Calculated properties

When NiCa2O2Br2 in I4/mmm, #139 is calculated with r²SCAN+rVV10, the formation energy from the elements is -2.25 eV per atom.

We ran a test of r²SCAN's magnetic order (no splitting calculated) on ZnMn2O3 in Cmc21 and found that its HSE06 mean altermagnetic band splitting is 0.000 eV.

We ran r²SCAN on SmCuS2 in P21/c and found that its density is 5.96 g/cc and its signed distance to the hull of all other phases (positive above) is -31 meV atom⁻¹.

We ran PBE on AlLi6 in R-3m, #166 and found that its volume per atom is 18.1 Å3/atom.

When V2CoO6 in C2/m, #12 is calculated with r²SCAN+U, the formation energy from the elements is -2.09 eV per atom.

We ran r²SCAN on Ni4MnTh in Cccm, #66 and found that its magnetic moment per atom is 0.78 Bohr magnetons per atom.

We ran PBE on Lu2RbF7 in Cmmm, #65 and found that its magnetic moment per atom is 0.00 Bohr magnetons per atom.

We ran r²SCAN on Ag3PO4 in P-4b2, #117 and found that its magnetic moment per atom is 0.00 Bohr magnetons per atom.

We ran PBE on AuK2As in Cmcm, #63 and found that its density is 4.72 g/cc, its signed distance to the hull of all other phases (positive above) is -50 meV atom⁻¹ and its cohesion energy is 2.47 eV per atom.

We ran PBE on Fe2CeP2 in I4/mmm, #139 and found that its formation energy from the elements is -1.01 eV per atom.

We ran vdW-DF-cx on WPb3O6 in R3, #146 and found that its magnetic moment per atom is 0.00 Bohr magnetons per atom.

We ran r²SCAN on Ga2MgLu2 in P4/mbm, #127 and found that its rigidity modulus is 47.4 GPa and its modulus of elasticity in tension is 117 GPa.